formula  case  method  remark  equilibrium charge state for E<sub>F</sub> = E<sub>VBM</sub> of a-InGaZnO<sub>4</sub> [e]  q at E<sub>F</sub> = E<sub>CBM</sub> of amorphous InGaZnO<sub>4</sub> [e]
O vacancy with added 2 H near the interface of amorphous SiO<sub>2</sub> on amorphous InGaZnO<sub>4</sub> (model 2)  0.5 Å into the amorphous SiO2 from interface 2  HISS  one site in one model; shallow levels aren't counted; the passivant doesn't stay bonded at the defect; includes a wider rearrangement of the stack  4  2
N on O's site near the interface of amorphous Al2O3 on amorphous InGaZnO4  2.5 Å into the amorphous InGaZnO4 from interface 1  HISS  one site in one model; shallow levels aren't counted; a nearby site is lower; a lower state of another sort isn't counted; includes a wider rearrangement of the stack; its depth differs with its charge  3  -1